DFT results

crystal & space group & case & method & calculated minimum vertical band gap [eV] \\
\hline
SrCa2As2 & P-3m1 & +2.4% biaxial strain in the (0001) plane & r2SCANh & 2.419 \\